compound, symmetry, case, functional, remark, result
wurtzite AlN, P63mc, "boron–vacancy complex (B_Al–v_Al), charge -1, spin 1, about C1 symmetry, nucleus: N with 3 Al at 1.87 Å, 3.49 Å from the atom with the most spin", r2SCAN on HSE06 geometries, in a test radical the isotropic part was over 25% off the all-electron value, a_iso(¹⁴N) 23.4 MHz; nitrogen-14 anisotropic hyperfine parameter (A∥ − a)/2 16.4 MHz
reaction 2 Co(iPr-amd)2(g) + 11 Al(CH3)3(g) + 19/2 H2(g) → Co2Al9(s) + 2 AlH2(iPr-amd)(g) + 6 CH3CHCH2(g) + 4 HCN(g) + 27 CH4(g), -, "iPr-amd: N,N'-diisopropylacetamidinate", ωB97M-V with measured sublimation enthalpies and rev-vdW-DF2's formation energy of the solid, this method missed its lab check, enthalpy of reaction at 298 K -11.20 eV
HfZrO4, Pc, "Sr on Hf's site next to Sr on Hf's site, polar orthorhombic phase, Hf and Zr in alternate (001) planes, charge -1, spin 1/2, about C1 symmetry, nucleus: Hf with 7 O at 2.04 to 2.28 Å, 3.11 Å from the atom with the most spin", DD-PBE0 on HSE06 geometries, this charge is never the stable one; the isotropic part lacks core polarization, isotropic hyperfine coupling constant of ¹⁷⁷Hf -5.12 MHz; dipolar ¹⁷⁷Hf hyperfine coupling constant T (A∥ = a_iso + 2T) -0.25 MHz
the reaction Ir(EtCp)(chd)* + H* → Ir(chd)* + EtCpH* on Ir(100), -, "EtCpH: 1-ethylcyclopentadiene, chd: 1,3-cyclohexadiene", harmonic transition-state theory on optB88-vdW//rev-vdW-DF2, "the same calculation in rev-vdW-DF2 missed its lab check on barriers; only an estimate, as no saddle converged", "lg(k_rev/s⁻¹) at 300 °C, site-normalised, unit coverages -17.6"
clean Si(111)-2×2 with adatoms, -, "reaction Si2Cl6(g) → SiCl3* + SiCl3* (dissociative adsorption; SiCl3 goes to the Si rest atom and SiCl3 to the Si adatom) at an adatom and the nearest rest atom (bare Si and bare Si), 1.54 nm² cell", r2SCAN+rVV10, not checked against measurements, energy of the product relative to the separated reactants -2.53 eV
TiSi2, Cmcm, "palladium diffusing by the vacancy mechanism, substituting for Si, with an Si vacancy partner, cell setting a < c < b", DFT (r2SCAN), this method missed its lab check, diffusion activation energy at constant vacancy concentration 1.41 eV
amorphous In-Ga-Zn oxide (In:Ga:Zn = 3:2:1), -, O atom (of those within 4 Å) whose 1s level changes most at an O vacancy (charge +2), LAK with a full core hole on r2SCAN geometries, such values missed their lab check; a learned potential made the glass; some sites aren't minima in HSE06; some sites include a lasting rearrangement of the glass, "shift of the intensity-weighted mean energy of the oxygen K-edge absorption from the same atom's defect-free value, averaged across 36 sites -0.09 eV; defect-induced shift of the O K-edge XAS centroid for the same atom (lowest of 36 sites) -0.52 eV; O K-edge absorption centroid shift relative to the same atom without the defect, maximum over 36 sites 0.43 eV; O K-edge XAS centroid shift std. dev. (1σ, 36 sites) 0.22 eV; shift in the centre of gravity of the O K-edge absorption with respect to the same atom in the absence of the defect, mean across the 4 sites with 2 In and 1 Ga bonded neighbours -0.04 eV; per-atom defect-induced shift of the O K-edge centroid, averaged over the 5 O sites coordinated by 2 In, 1 Ga and 1 Zn -0.10 eV"
amorphous 2:1:3 indium-gallium-zinc oxide, -, "O atom (bonded to 2 Ga and 1 Zn; 3.23 Å from the defect) at an O vacancy (charge +2; the missing O was bonded to 2 In and 2 Zn; nearest metals Zn at 2.1 Å, In at 2.3 Å, In at 2.3 Å, Zn at 2.4 Å and Zn at 3.5 Å)", DFT (r2SCAN), "such values missed their lab check; a learned potential made the glass; the sign means little, as η is near 1", ¹⁷O quadrupole coupling C_Q (eQV_zz/h) -4.32 MHz; electric-field-gradient (EFG) asymmetry η 0.94
amorphous La2Si2O7, -, "reaction La-O + CH3OH → La-OCH3 + H-O of one molecule with one La-O bond, at one 2.64 Å bond picked as typical, with the attacked La bonded to 8 O, and the leaving O to 1 Si and 3 La at angles of 94°, 98° and 113° to the bond, with the molecule beside it, before it reacts", r2SCAN+rVV10, a learned potential made the glass; other bonds change too, d(La–O) between the attacked and leaving atoms 2.68 Å; d(La–O) between the attacked atom and the O from the molecule 2.50 Å; r(O_mol···H_transferred) 1.02 Å; interatomic distance between the departing O and the migrating H 3.94 Å
reaction SiH2I2* → SiHI2* + H* on Si-terminated IrSi(011) (axes b < a < c) precovered with 2.5 CH2CHCH2 per nm², -, lateral cell area: 1.57 nm², r2SCAN+rVV10//rev-vdW-DF2, the same calculation in rev-vdW-DF2 missed its lab check on clean surfaces' barriers; it may split as it lands, barrier height from the adsorbed reactant to the transition state 0.31 eV
reaction Zr(CH3CH(CH2)CH3)CpCl2* + H* → ZrCpCl2* + CH3CH(CH3)CH3* on Al-terminated D023-ZrAl3(110), -, -, optB88-vdW//rev-vdW-DF2, the same calculation in rev-vdW-DF2 missed its lab check, activation energy Ea (reference: reactants adsorbed separately) 0.64 eV
"bare Ge(100), with buckled dimers (p(2×2))", -, "As atom (bonded to 3 H, and to Ge of the surface) of intact adsorbed AsH3, coverage 0.78 per nm²", r2SCAN+rVV10, "at best metastable, as a reacted form is lower", smallest bonded As–H distance 1.50 Å; d_max(As–H) 1.51 Å; As(adsorbate)-Ge(surface) bond distance 2.53 Å; vertical offset Δz from the highest non-H atom of the pre-adsorption surface 1.5 Å
hydroxylated α-cristobalite SiO2(101) with 4.9 single silanols per nm², -, "reaction O-Ni(C5H5)* + H2O → O-Ni(OH)* + CpH (co-reactant's ligand exchange; following O-H* + NiCp2 → O-Ni(C5H5)* + CpH; the grafted Ni is bonded to one O of the surface), lateral cell area of 1.63 nm²", r2SCAN+rVV10, this method missed its lab check on barriers; a higher saddle may lie on the way, "Ea from the adsorbed state 1.22 eV; ΔE‡ measured from the infinitely separated reactants 0.38 eV; energy barrier of the reverse surface reaction, from adsorbed products 0.42 eV; max(Ej − Ei) over all states i and later states j of the reaction path, including the desorbed state 1.55 eV"
aminated (001) surface of monoclinic HfO2 with 3.8 bridging NH2 and 3.8 bridging OH groups per nm², -, "C atom (in C5HF6O2; bonded to 3 F and C; one of 2 alike) of reacted hexafluoroacetylacetone (enol) (split into C5HF6O2 (on Hf) and H (on O)), surface coverage 0.95 nm⁻²", r2SCAN on r2SCAN+rVV10 geometries, "the surface is metastable, as it has a lower form; other products may be lower", ground-state q_Bader(C) 1.84 e; spread of initial-state C 1s binding-energy shifts over like sites (maximum minus minimum) 0.19 eV
"Cu2O(111) from a bare start, with 0.8 O per nm² substituted, each by 2 Cl", -, "removal of one surface atom as CuCl(g), A = 1.24 nm² per surface cell", rev-vdW-DF2//r2SCAN+rVV10, "not checked against measurements; a rebuilt layer, which a real surface needn't reach; an upper bound; its electronic state is in doubt", "energy of removal at the most favourable site found, using surface ligands where any are needed 3.06 eV"
"oxidation of the Si-C bond of Si(OSiH3)(OH)2-CH3 (model cluster, low-k organosilicate) by aqueous PAA", -, "1 M etchant, +3 explicit H2O, multi-step oxidation", r2SCAN-D4/SMD//B3LYP-D4, this method missed its lab check, "complexation free energy at 25 °C (reactant complex minus separated reactants) 13.4 kJ mol⁻¹; ΔG‡(TS1) relative to separated reactants (Si–O formation + 4 H transfers, 25 °C) 90.7 kJ mol⁻¹; Gibbs free energy of the intermediate (adduct) relative to the separated reactants at 25 °C 57.8 kJ mol⁻¹; Gibbs energy of the second transition state relative to the separated reactants (C-O forms, Si-C breaks, O-O breaks and 3 H transfers, 25 °C) 95.7 kJ/mol; ΔGPC relative to isolated reactants (T = 25 °C) -316.4 kJ mol⁻¹"